Calculated properties

At the r²SCAN level, Mg at the fcc Al Σ19(331)[1-10] symmetric tilt grain boundary (areal solute density 1/0.87 nm⁻²) (remark: this method missed its lab check) shows a lowest segregation energy, referenced to a substitutional site in bulk Al (negative values favour segregation) of -0.26 eV.